Calculations on one Ti atom on free-standing pristine monolayer 1H-WSe2, at 2% biaxial tension (where it lands, in a periodic sheet of 81 atoms) with r²SCAN+rVV10 yield a top filled electronic level, measured from the vacuum level on the side where the atom sits of -3.81 eV and an energy of the lowest unoccupied state referenced to the atom-side vacuum level of -3.68 eV.

Calculations on an O atom (neighbours Ga at 1.80 Å (which has 4 O), Ga at 1.89 Å (3 O), Zn at 1.95 Å (5 O); 3.0 Å from the defect) at an O vacancy with one H 3.2 Å away (charge -1; as H on metal; the missing O was bonded to 1 In, 1 Ga and 2 Zn; the metals nearest to the vacant site are Ga at 1.5 Å, In at 1.9 Å, Zn at 2.2 Å, In at 3.0 Å and In at 3.6 Å) in a-In–Ga–Zn–O with cation ratio In:Ga:Zn = 2:1:2 with LAK ΔSCF on r²SCAN geometries (remark: not checked against measurements; a learned potential made the glass; metals trap two of the electrons, and in HSE06 such forms are almost never as stable as charge +1; without the cell's charged background, about 0.2 eV higher per unit of positive charge) yield an O 1s XPS binding energy shift vs. the mean over O atoms in the defect-free film of -0.13 eV.

Calculations on the Ir(CHD)* → Ir(cyclo-CH2CHCHCHCHCH)* + H* step on Ir(100) (chd: 1,3-cyclohexadiene) with r²SCAN+rVV10//rev-vdW-DF2 (remark: this method puts whole depositions too far uphill) yield a reaction energy at infinite separation of the adsorbed species of -0.53 eV.

With ωB97M-V/SMD//B3LYP-D4, we obtain for the Si-O bond cleavage of Si(OH)F2-OH by aqueous HF together with H3PO4 (3 additional explicit water molecules, 1 M preassociated etchant, associative pathway) (remark: this method missed its lab check) a relative electronic energy of the pre-reactive complex (separated reactants set to zero) of -42.2 kJ/mol, an electronic energy change from the separated reactants to the first transition state (forming the Si-F bond) of -36.0 kJ/mol, a relative electronic energy of the first intermediate (adduct, separated reactants = 0) of -69.2 kJ/mol, a TS2 electronic energy (H transfer, vs. free reactants) of -50.2 kJ/mol, an E_elec rel. to isolated reactants (2nd intermediate, adduct) of -57.6 kJ/mol and a ΔE_elec of the product complex vs. separated reactants of -50.9 kJ/mol.

Calculations on a single Co atom adsorbed on a two-monolayer pseudomorphic Co film on Rh(111) with PBEsol (remark: not checked against measurements; a lower route may have been missed; it's partly embedded in the top layer; the added element's arrangement is assumed) yield an adatom–substrate atom exchange barrier of 0.453 eV.

Calculations on the added Al atom (originally bonded to 5 F) carrying 2 CH3COO (the surface has 2 F fewer) on α-AlF3(01-12) carrying one AlF3 adspecies (1.92 nm^2 surface supercell) with r²SCAN+rVV10 yield a Bader partial charge on the aluminum atom of 2.64 e, a total Bader charge of the ligands of -1.68 e, an outward shift of the Al atom of 0.56 Å, a d_min(Al–surface) of 1.82 Å and a number of surface atoms still bonded to the Al atom of 2.

Calculations on a shorted capacitor of wurtzite Al0.67Sc0.33N (0001) between Mo(110) electrodes (8 cation planes thick, ordered alloy with zigzag chains of the rarer cation, bcc Mo strained to fit the film, single domain, with Ga in place of all the outermost cations at its top interface, at the top electrode) with PBEsol on r²SCAN+rVV10 geometries (remark: the same calculation in r2SCAN+rVV10 missed its lab check; an interface reacted; includes any change in the interface's bonding) yield an n-type Schottky barrier for P away from the electrode relative to P toward it of -1.26 eV.

With LDA, we obtain for rock salt ZnO with Sn on 4.17% of the cation sites and compensating vacancies on 4.17% of the cation sites (stress-free, one quasi-random Zn44Sn2O48 cell) (remark: not checked against measurements) a unit-cell parameter a of 4.227 Å.